r²SCAN run on HfTiB3 (space group Cmcm) finished: lightness in the CIE L*a*b* color space = 75, a* coordinate in CIELAB color space = 0.00, b* = -1, CIE 1976 a,b chroma = 1
r²SCAN run on Ca2AgGeSi2 (space group No. 69) finished: lightness in the CIE L*a*b* color space = 72, a* coordinate in CIELAB color space = -2, b* = -3, CIE 1976 a,b chroma = 4
r²SCAN run on Sr2ZnAl3 (space group No. 8) finished: lightness in the CIE L*a*b* color space = 81, a* coordinate in CIELAB color space = -1, b* = 1, CIE 1976 a,b chroma = 1
r²SCAN run on Mg2ZnGa5 (space group No. 55) finished: lightness in the CIE L*a*b* color space = 95, a* coordinate in CIELAB color space = 1, b* = 2, CIE 1976 a,b chroma = 2